DFT results

PBEsol predicts that the MnP-type palladium monogermanide(010) surface (3.6 Å film) has a DOS near EF (about ±0.4 eV) of 0.521 states/eV per atom.

WC gives the neutral Fe vacancy (VFe) in CsCl-type TiFe (32-atom cell) a DOS near EF (about ±0.4 eV) of 0.449 states/eV per atom.

LDA gives the vanadium niobium oxide VNbO4 (P-42_1m, tetragonal) a DOS near EF (about ±0.4 eV) of 0.424 states/eV per atom, a spin polarisation in the vicinity of the Fermi level of 61.97 % and a max. atomic spin moment ms of 1.539 μ_B.

BLYP gives Ti incorporated on the Nb sublattice (TiNb) in Ta2NbC2Si (I4mm, tetragonal) (1 in 5) a DOS near EF (about ±0.4 eV) of 0.325 states/eV per atom.

r2SCAN predicts that NiAsSe (P2_13, cubic) has a DOS near EF (about ±0.4 eV) of 0.480 states/eV per atom.

r²SCAN+D3(BJ) predicts that I substituting for Se in Se (Pbam) (12.5% I) (remark: doubtful) has a DOS near EF (about ±0.4 eV) of 0.330 states/eV per atom.

revPBE gives the nickel zinc antimonide NiZnSb (F-43m, cubic) a DOS near EF (about ±0.4 eV) of 0.366 states/eV per atom.

r²SCAN+SOC predicts that Ta substituting for Lu in fluorite-type LuH2 (Fm-3m) (1 in 8) has a DOS near EF (about ±0.4 eV) of 0.189 states/eV per atom.

PBE gives Zn incorporated on the Ni sublattice (ZnNi) (site 2 of 2) in magnesium nickel sulfide MgNi4S8 (R-3m, rhombohedral) (1 in 8) (remark: doubtful) a DOS near EF (about ±0.4 eV) of 0.361 states/eV per atom.

PBE predicts that Mn incorporated on the Ni sublattice (MnNi) in 1T-nickel ditelluride (P-3m1, trigonal) (1 in 9) has a DOS near EF (about ±0.4 eV) of 0.551 states/eV per atom, a spin polarisation in the vicinity of the Fermi level of -5.97 %, a total magnetization of the cell of 2.853 μ_B and a max. atomic spin moment ms of 2.764 μ_B.

r²SCAN+D3(BJ) gives a neutral Nb vacancy in NbMoN2 (P-6m2) (48-atom cell) a DOS near EF (about ±0.4 eV) of 0.446 states/eV per atom.

rVV10 predicts that the neutral Ge vacancy (VGe) (site 1 of 2) in Ge2SbGaTe5 (P3m1, trigonal) (36-atom cell) (remark: doubtful) has a DOS near EF (about ±0.4 eV) of 0.436 states/eV per atom.

PBE predicts that the neutral Hf vacancy (VHf) (14-fold site) in hafnium zinc nitride Hf3ZnN (Cmcm, orthorhombic) (30-atom cell) has a DOS near EF (about ±0.4 eV) of 0.627 states/eV per atom.

optB88-vdW predicts that the Zr-Nb compound ZrNb2 (Fd-3m, cubic) has a DOS near EF (about ±0.4 eV) of 1.505 states/eV per atom.

PBE gives Ga incorporated on the Ge sublattice (GaGe) in PtPdGeSi (P2_1/m, monoclinic) (1 in 8) a DOS near EF (about ±0.4 eV) of 0.269 states/eV per atom.

r2SCAN predicts that Al incorporated on the Si sublattice (AlSi) (next to 5 Si and 5 W) in tantalum tungsten silicide TaW3Si8 (Fmmm, orthorhombic) (1 in 16) has a DOS near EF (about ±0.4 eV) of 0.237 states/eV per atom.

rVV10 predicts that P incorporated on the Te sublattice (PTe) (3-fold site) in indium telluride In3Te4 (R-3m, rhombohedral) (1 in 16) (remark: doubtful: the average over energy may be far from the value at the Fermi level itself, and can even change the other way) has a DOS near EF (about ±0.4 eV) of 0.336 states/eV per atom.

r²SCAN+D3(BJ) gives N substituting for O (site 2 of 4) in CdSn5O6 (Pmm2) (8.33% N) a DOS near EF (about ±0.4 eV) of 0.082 states/eV per atom.

PBE gives the hafnium gallium antimonide Hf2GaSb3 (P-4m2, tetragonal) a DOS near EF (about ±0.4 eV) of 0.362 states/eV per atom.

LDA gives Bi incorporated on the Si sublattice (BiSi) (next to 2 C) in Si4CGe3 (Amm2, orthorhombic) (1 in 16) a DOS near EF (about ±0.4 eV) of 0.147 states/eV per atom.

LDA predicts that Ge7C (Cm, monoclinic) has a DOS near EF (about ±0.4 eV) of 0.101 states/eV per atom.

PBE gives neutral antisite Nb on the Ta sublattice (NbTa) (site 2 of 2) in titanium tantalum niobium carbide TiTa2NbC4 (R3m, rhombohedral) (32-atom cell) a DOS near EF (about ±0.4 eV) of 0.331 states/eV per atom.

r²SCAN+D3(BJ) gives hessite (silver telluride) (remark: doubtful) a DOS near EF (about ±0.4 eV) of 0.042 states/eV per atom.

PBEsol gives neutral interstitial Cu (Cu_i) in SnGeSi (P3m1, trigonal) (24-atom cell) a DOS near EF (about ±0.4 eV) of 0.142 states/eV per atom.

r2SCAN gives B2 cobalt aluminide a DOS near EF (about ±0.4 eV) of 0.377 states/eV per atom.

PBE gives Mg4P2Se (P4/mmm, tetragonal) a DOS near EF (about ±0.4 eV) of 0.402 states/eV per atom.

PBEsol predicts that Cl incorporated on the S sublattice (ClS) (next to 3 Ta) in tantalum molybdenum sulfide TaMoS4 (P-6m2, hexagonal) (under -1% of biaxial strain in the (0001) plane, 25% Cl) (remark: doubtful: the average over energy may be far from the value at the Fermi level itself, and can even change the other way) has a DOS near EF (about ±0.4 eV) of 0.057 states/eV per atom.

LDA gives the zirconium titanium nitride ZrTi3N4 (Cmmm, orthorhombic) a DOS near EF (about ±0.4 eV) of 0.411 states/eV per atom.

r2SCAN predicts that Zr incorporated on the Nb sublattice (ZrNb) (next to 2 As and 4 P) in TaNbAsP (Cm, monoclinic) (under -0.75% of biaxial strain in the (010) plane (on the ordered crystal's own axes), 25% Zr) (remark: doubtful) has a DOS near EF (about ±0.4 eV) of 0.299 states/eV per atom.

WC gives the scandium gallium antimonide ScGaSb2 (R-3m, rhombohedral) a DOS near EF (about ±0.4 eV) of 0.634 states/eV per atom.

LAK gives N incorporated on the C sublattice (NC) in rock-salt germanium carbide (1 in 16) a DOS near EF (about ±0.4 eV) of 0.267 states/eV per atom.

WC gives MoSi4C5 (P3m1) a DOS near EF (about ±0.4 eV) of 0.232 states/eV per atom.